Calculated properties

Calculations on WI₄ on W(110) with optB88-vdW//rev-vdW-DF2 (remark: the same calculation in rev-vdW-DF2 missed its lab check on binding energies; some starts fell apart, so it may be short-lived) yield a Gibbs free energy change on adsorption (harmonic) at 200 °C and 10 Pa of -5.41 eV, a Gibbs free energy change on adsorption (harmonic) at 300 °C and 10 Pa of -5.11 eV and a Gibbs free energy change on adsorption (harmonic) at 400 °C and 10 Pa of -4.82 eV.
Calculations on the complexation equilibrium [Cu(H₂O)₄]⁺ + CH₃S⁻ ⇄ [Cu(CH₃S)(H₂O)₂] + 2 H₂O in water (ligand, in any protonation state: methanethiolate) with LC-ωPBE-D3(BJ)/SMD//B3LYP-D4 with no outer waters (remark: the same calculation in ωB97M-V/SMD missed its lab check; the method's mean absolute error on like measurements is 8.8 log units) yield a log10 K_assoc at T = 25 °C of 22.7.
With r²SCAN, we obtain for Ti solute atom in the Σ9 (114)/[1-10] symmetric tilt GB of face-centred cubic Cu (area per solute atom of 1.08 nm²) (remark: this method missed its lab check) an E_seg at the most favorable segregation site, relative to a substitutional site in bulk Cu (negative if bound) of -0.42 eV.
Calculations on one Co atom on free-standing monolayer 1H-WS2 with two S vacancies, one in each face and as close as they can be (where it lands, in a periodic sheet of 79 atoms) with r²SCAN+rVV10 yield an energy of the highest occupied state referenced to the atom-side vacuum level of -5.24 eV and a lowest unoccupied level relative to vacuum on the atom side of -4.32 eV.
Calculations on a periodically ordered alloy containing 1 Sn_Ge per 2 Ge lattice sites in Ge (No. 227) (electrically neutral F-43m cell of GeSn, shear loading along [11-2] on (111), fully relaxed apart from the imposed shear) with r²SCAN yield an energy increase ΔE relative to the unsheared crystal at 21% shear strain of 91.2 meV atom⁻¹, an energy increase ΔE relative to the unsheared crystal at 24.5% shear strain of 117.1 meV atom⁻¹, an energy increase ΔE relative to the unsheared crystal at 28% shear strain of 142.8 meV atom⁻¹ and an energy increase ΔE relative to the unsheared crystal at 31.5% shear strain of 167.9 meV atom⁻¹.
Calculations on tetragonal (P42/nmc) Hf0.5Zr0.5O2 with S on 6.25% of the anion sites (stress-free, Hf₁₆Zr₁₆O₆₀S₄ SQS supercell, one configuration) with HSE06 (remark: not checked against measurements; the tetragonal cell is distorted, and is tetragonal only on average) yield a pseudocubic lattice parameter, shortest axis of 5.150 Å, a middle pseudocubic lattice parameter of 5.175 Å and a longest cell edge in the pseudocubic setting of 5.313 Å.
With rev-vdW-DF2//r²SCAN+rVV10, we obtain for the etch step *OH + *OH → *O + H2O(g) (H2O forming from OH and a neighbouring OH; once the site has reacted with 2 HF) on clean tetragonal SrTiO₃(001) with TiO₂ as the outermost layer (1.21 nm² slab cell) (remark: not checked against measurements; the initial surface may have a lower form) a barrier height of 0.78 eV, a reverse activation barrier relative to the adsorbed products of 0.10 eV and an overall barrier including desorption (largest rise from any state to a later one) of 1.09 eV.
Calculations on solid Pd(C12H28NP2Te2)2 (C12H28NP2Te2 has SMILES CC(C)P(=[Te])(N=P([Te-])(C(C)C)C(C)C)C(C)C) (1 formula unit per primitive cell of the P-1 molecular crystal) with r²SCAN-D4//rev-vdW-DF2 (remark: the same calculation in rev-vdW-DF2 missed its lab check on differences between like compounds) yield a static sublimation energy without vibrational contributions of 196.9 kJ mol⁻¹, a ΔH_sub(298 K) estimated as ΔE_static − 2RT of 191.9 kJ mol⁻¹ and a D4 dispersion contribution to the static sublimation energy of 139.6 kJ mol⁻¹.
With HSE06, we obtain for a Si vacancy in HfSiO₄ (No. 141) (charge -1, spin 1/2, about C1 symmetry, nucleus: O with 1 O at 1.31 Å and 2 Hf at 2.17 to 2.30 Å, 1.31 Å from the atom with the most spin) a ¹⁷O A-tensor eigenvalue of smallest magnitude of 19.4 MHz, a principal component of A(¹⁷O) with the second-largest magnitude of 23.5 MHz, a largest-magnitude principal value of the ¹⁷O hyperfine tensor of -123 MHz and a core correction A1c to the ¹⁷O Fermi-contact hyperfine coupling of 38.0 MHz.
Calculations on the gas-phase silylation Al(CH3)2Cl + SiH4 → Al(SiH3)(CH3)Cl + CH4 with ωB97M-V//ωB97X-D3(BJ) yield an Eckart tunneling coefficient of the highest-lying transition state at 100 °C of 5.3, an Eckart tunneling coefficient of the highest-lying transition state at 200 °C of 2.5, an Eckart tunneling coefficient of the highest-lying transition state at 300 °C of 1.8 and an Eckart tunneling coefficient of the highest-lying transition state at 400 °C of 1.5.
With r²SCAN+rVV10 on rescaled rev-vdW-DF2 geometries, we obtain for Si-terminated Mo₃Si(110) with one Mo atom 0.6 Å below the surface replaced by Hf (remark: the same calculation in rev-vdW-DF2 missed its lab check on pure metals) a Hf-for-Mo substitution energy vs. solid hafnium and molybdenum of -1.22 eV and an E_seg (vs. equivalent site 4.1 Å deep, negative when this site is preferred) of -1.05 eV.
With PBEsol (partly with r²SCAN force constants) + T-matrix and Boltzmann transport, we obtain for a Sn substitutional on Si in 4H-SiC (4H polytype, Si(h) site, q = 0, defect concentration 1×10²⁰ cm⁻³) (remark: the same calculation in r2SCAN missed its lab check; from a small supercell, whose images affect the defect strongly) a κ_lat perpendicular to c at 300 K of 165 W/(m K) and a phonon thermal conductivity parallel to the c-axis at T = 300 K of 145 W/(m K).
With optB88-vdW//rev-vdW-DF2, we obtain for CH₂NH₂_ad → CH₂NH_ad + H_ad on RhSi(011) (MnP-type, Si-terminated, axes b < a < c) (remark: the same calculation in rev-vdW-DF2 missed its lab check) an activation energy (Ea) relative to the adsorbed reactant state of 0.94 eV.
With HSE06-D3(BJ)//r²SCAN+rVV10, we obtain for the reaction [C11H19O2]* + Ru(tmm)(CO)3 → [C11H19O2]Ru(tmm)(CO)2* + CO (Ru(tmm)(CO)3 = tricarbonyl(trimethylenemethane)ruthenium) at a full inhibitor layer of 2,2,6,6-tetramethyl-3,5-heptanedione (enol) (bound by Hthd + NH2* → C11H19O2* + NH3; 1.7 per nm²), less one molecule per cell, on a-Si₃N₄ with 4.3 NH₂/nm² and 4.3 NH/nm² (in-plane cell area 1.16 nm²) (remark: not checked against measurements; an unconfirmed saddle; its edge-sharing tetrahedra may be unusually reactive; one patch of a glass that a learned potential made; the reference layer relaxed to a lower form; the slab has a lower form) a transition-state energy relative to the separated reactants of 1.53 eV and an Ea from the adsorbed state of 2.32 eV.
With PBE0-D3(BJ)//ωB97X-D3(BJ), we obtain for the gas-phase dissociative ionization e⁻ + RuCp(CO) → Ru(CO) + Cp⁺ + 2 e⁻ (remark: not checked against measurements) a thermochemical threshold Eth(0 K) of 11.72 eV.
Calculations on C (No. 227) ([100] tensile deformation with full transverse and shear relaxation) with r²SCAN yield a true tensile stress σ at ε = 15% of 137.2 GPa, a true tensile stress σ at ε = 17.5% of 153.7 GPa, a true tensile stress σ at ε = 20% of 167.8 GPa, a true tensile stress σ at ε = 22.5% of 180.2 GPa, a true tensile stress σ at ε = 25% of 190.6 GPa and a true tensile stress σ at ε = 27.5% of 199.1 GPa.